Computed values

When C12H28Cs2MgN12O22 (P-1) is calculated with r²SCAN+rVV10, the mean Bader atomic volume of cesium is 34.8 Å³, the mean Bader atomic volume of magnesium is 4.6 Å³, the mean Bader atomic volume of carbon is 4.1 Å³, the mean Bader atomic volume of oxygen is 17.7 Å³, the mean Bader atomic volume of nitrogen is 13.8 Å³ and the mean Bader atomic volume of hydrogen is 1.9 Å³.
We ran DFT (r2SCAN) on InRuCoNb (F-43m) and found that its mean Bader atomic volume of niobium is 13.9 Å³, its mean Bader atomic volume of cobalt is 13.5 Å³, its mean Bader atomic volume of ruthenium is 18.8 Å³ and its mean Bader atomic volume of indium is 15.6 Å³.
We ran r²SCAN+U on AlNiCuF6 (P-31c) and found that its mean Bader atomic volume of copper is 12.7 Å³, its mean Bader atomic volume of nickel is 9.1 Å³, its mean Bader atomic volume of aluminum is 3.0 Å³ and its mean Bader atomic volume of fluorine is 13.0 Å³.
We ran DFT (r2SCAN) on AgCu2Pd8 (C2/m) and found that its mean Bader atomic volume of palladium is 15.4 Å³, its mean Bader atomic volume of copper is 11.2 Å³ and its mean Bader atomic volume of silver is 14.8 Å³.
When Sn5Ir4Ba2 (Cmcm) is calculated with DFT (r2SCAN), the mean Bader atomic volume of barium is 27.6 Å³, the mean Bader atomic volume of iridium is 25.0 Å³ and the mean Bader atomic volume of tin is 22.6 Å³.
We ran r²SCAN+U on CuHBS3O12 (P-1) and found that its mean Bader atomic volume of copper is 9.6 Å³, its mean Bader atomic volume of hydrogen is 1.3 Å³, its mean Bader atomic volume of boron is 1.1 Å³, its mean Bader atomic volume of sulfur is 3.5 Å³ and its mean Bader atomic volume of oxygen is 15.3 Å³.
We ran r²SCAN+rVV10 on EuSrI2F2 (P4mm) and found that its mean Bader atomic volume of strontium is 17.8 Å³, its mean Bader atomic volume of europium is 19.6 Å³, its mean Bader atomic volume of iodine is 45.8 Å³ and its mean Bader atomic volume of fluorine is 13.7 Å³.
When AuCu4Si (Imma) is calculated with DFT (r2SCAN), the mean Bader atomic volume of copper is 11.3 Å³, the mean Bader atomic volume of gold is 18.4 Å³ and the mean Bader atomic volume of silicon is 13.1 Å³.
When MgZr2C (R-3m) is calculated with DFT (r2SCAN), the mean Bader atomic volume of magnesium is 16.2 Å³, the mean Bader atomic volume of zirconium is 21.9 Å³ and the mean Bader atomic volume of carbon is 15.5 Å³.
We ran r²SCAN+U on PuRb4O5 (I4) and found that its mean Bader atomic volume of rubidium is 26.2 Å³, its mean Bader atomic volume of plutonium is 16.7 Å³ and its mean Bader atomic volume of oxygen is 17.4 Å³.
When Sr3InP3 (Pnma) is calculated with r²SCAN+rVV10, the mean Bader atomic volume of strontium is 20.0 Å³, the mean Bader atomic volume of indium is 21.2 Å³ and the mean Bader atomic volume of phosphorus is 36.8 Å³.
We ran DFT (r2SCAN) on PdNb2Hf2 (I4/mmm) and found that its mean Bader atomic volume of hafnium is 16.1 Å³, its mean Bader atomic volume of niobium is 19.3 Å³ and its mean Bader atomic volume of palladium is 22.6 Å³.
When C6ON2S4F (Cmc21) is calculated with r²SCAN+rVV10, the mean Bader atomic volume of carbon is 7.8 Å³, the mean Bader atomic volume of oxygen is 16.1 Å³, the mean Bader atomic volume of nitrogen is 14.6 Å³, the mean Bader atomic volume of sulfur is 21.5 Å³ and the mean Bader atomic volume of fluorine is 13.8 Å³.
We ran DFT (r2SCAN) on Sn3Mg2O8 (C2/m) and found that its mean Bader atomic volume of magnesium is 5.4 Å³, its mean Bader atomic volume of tin is 10.0 Å³ and its mean Bader atomic volume of oxygen is 15.1 Å³.
We ran DFT (r2SCAN) on Ga2MnNb3C2 (P3m1) and found that its mean Bader atomic volume of niobium is 13.6 Å³, its mean Bader atomic volume of manganese is 10.6 Å³, its mean Bader atomic volume of gallium is 18.8 Å³ and its mean Bader atomic volume of carbon is 11.0 Å³.
When NiTlNaCl6 (P-31c) is calculated with r²SCAN+U+rVV10, the mean Bader atomic volume of sodium is 9.3 Å³, the mean Bader atomic volume of thallium is 17.6 Å³, the mean Bader atomic volume of nickel is 10.1 Å³ and the mean Bader atomic volume of chlorine is 29.4 Å³.
We ran r²SCAN+rVV10 on BiSnSb2 (P4/mmm) and found that its mean Bader atomic volume of tin is 26.8 Å³, its mean Bader atomic volume of bismuth is 29.2 Å³ and its mean Bader atomic volume of antimony is 32.2 Å³.
We ran DFT (r2SCAN) on BiCu5Pd6 (Cmmm) and found that its mean Bader atomic volume of palladium is 16.1 Å³, its mean Bader atomic volume of copper is 11.4 Å³ and its mean Bader atomic volume of bismuth is 18.1 Å³.
When AlGa2Sb3 (I-4m2) is calculated with r²SCAN+rVV10, the mean Bader atomic volume of gallium is 20.6 Å³, the mean Bader atomic volume of aluminum is 10.1 Å³ and the mean Bader atomic volume of antimony is 40.3 Å³.
When Al5Au7Y (Imm2) is calculated with DFT (r2SCAN), the mean Bader atomic volume of yttrium is 14.7 Å³, the mean Bader atomic volume of gold is 25.2 Å³ and the mean Bader atomic volume of aluminum is 7.2 Å³.
We ran r²SCAN+rVV10 on Mn2BaSe3 (Cmcm) and found that its mean Bader atomic volume of barium is 26.6 Å³, its mean Bader atomic volume of manganese is 13.0 Å³ and its mean Bader atomic volume of selenium is 31.9 Å³.
We ran r²SCAN+U on Ni4Li3O8 (C2/m) and found that its mean Bader atomic volume of lithium is 2.9 Å³, its mean Bader atomic volume of nickel is 7.2 Å³ and its mean Bader atomic volume of oxygen is 11.9 Å³.
We ran r²SCAN+rVV10 on C12H6Cl2N4O5 (P-1) and found that its mean Bader atomic volume of carbon is 10.0 Å³, its mean Bader atomic volume of hydrogen is 5.9 Å³, its mean Bader atomic volume of oxygen is 15.6 Å³, its mean Bader atomic volume of nitrogen is 8.1 Å³ and its mean Bader atomic volume of chlorine is 30.0 Å³.
We ran DFT (r2SCAN) on GaZn3Mg (P21/m) and found that its mean Bader atomic volume of magnesium is 7.1 Å³, its mean Bader atomic volume of zinc is 18.4 Å³ and its mean Bader atomic volume of gallium is 21.6 Å³.